Computed values

With r2SCAN, we obtain for the (001) surface of TiRe2 (I4/mmm) a surface energy σ of 3.5 J/m^2.
Calculations on a (01-1)-oriented surface of P4O7Se (P-1, No. 2) with r²SCAN+rVV10 yield a surface energy σ of 0.1 J/m^2.
Calculations on a (01-15)-oriented surface of MnCdTe2 (R3m, No. 160) with r2SCAN (remark: may be polar) yield a surface energy σ of 0.4 J/m^2.
Calculations on the (001) surface of Cs2MgH4 (I4/mmm) with r2SCAN yield a surface energy σ of 0.1 J/m^2.
With r2SCAN, we obtain for the (110) surface of KAg9Al2 (I41/amd) (another cut) a surface energy σ of 0.8 J/m^2.
With r2SCAN, we obtain for a (101)-oriented surface of tristrontium silicate (I4/mcm, No. 140) (remark: may be polar) a surface energy σ of 1.4 J/m^2.
Calculations on the (010) surface of K2Ag2HfTe4 (C222) with r²SCAN+rVV10 yield a surface energy σ of 0.3 J/m^2.
Calculations on a (110)-oriented surface of AlIn2N3 (Cmc21, No. 36) with r2SCAN yield a surface energy σ of 1.8 J/m^2.
With r2SCAN, we obtain for a (110)-oriented surface of ruthenium tetraboride (Pmmn, No. 59) a surface energy σ of 1.9 J/m^2.
Calculations on a (110)-oriented surface of cubic disodium tungstate with r2SCAN yield a surface energy σ of 0.7 J/m^2.
Calculations on a (310)-oriented surface of Hg3KCs4F12 (Im-3m, No. 229) with r2SCAN yield a surface energy σ of 0.3 J/m^2.
With r2SCAN, we obtain for a (101)-oriented surface of L10 NiFe a surface energy σ of 2.3 J/m^2.